Task: estimate the r2SCAN meta-GGA result for the (Mg$_{\mathrm{In}}$–N$_{\mathrm{O}}$) defect complex in bixbyite diindium trioxide (charge +2, C1 symmetry, local vibrational mode: the 2nd highest of 2, in a phonon gap) (remark: its lab check passed, but had no case like this; may lie within the host's longitudinal optical band).
Answer: harmonic vibrational frequency 267 1/cm and harmonic mode frequency ω (defect Mg as ²⁶Mg instead of ²⁴Mg) 267 1/cm

Q: What does transition-state theory on r2SCAN+rVV10 give for one HF molecule in amorphous SiOₓ with x = 1.75 (modelled as Si40O70) (at one cell's bottleneck, in a ring of 8 Si and 7 O atoms, centred 2.09 Å from the nearest atom of the undisturbed glass, closest contact H to O 1.57 Å) (remark: not checked against measurements; the glass is a bond-switching model; may hold only below about 10^3 Pa; one of the path's saddles is unconfirmed, so the barrier may be too low; uncertain by an order of magnitude or more; a real film may be far more permeable)?
A: The log10 permeability coefficient (mol m⁻¹ s⁻¹ Pa⁻¹) for that cell at 25 °C, dilute gas is -18.8.

Task: estimate the DD-PBE0 on HSE06 geometries result for the (Li$_{\mathrm{Al}}$–Zn$_{\mathrm{Al}}$) defect complex in wurtzite aluminium nitride (No. 186) (charge -1, spin 1, about Cs symmetry, nucleus: Zn with 4 N at 1.98 to 2.04 Å, part of the defect, 3.16 Å from the atom with the most spin) (remark: the isotropic part lacks core polarization).
Answer: isotropic hyperfine coupling constant of ⁶⁷Zn -11.6 MHz and axial component (A∥ − A$_{iso}$)/2 of the ⁶⁷Zn hyperfine tensor -1.78 MHz

Task: estimate the harmonic transition-state theory on rev-vdW-DF2 result for the reaction Ru(cymene)(chd)* → Ru(chd)* + cymene* on Ru(10-15) precovered with 11.8 H per nm² (1.69 nm² cell, chd: 1,3-cyclohexadiene, cymene: p-cymene) (remark: this method missed its lab check on clean surfaces' barriers; the barrier may be far too high, as the path may not begin at the reactant's lowest pose; the barrier may be far too high, as the top wasn't joined to the reactant; no saddle, as the path falls straight to the products; may be too fast, as any rise to the separated fragments isn't counted).
Answer: log₁₀ of the reaction probability per gas-surface collision at 300 °C, without blocking by the layer 0.0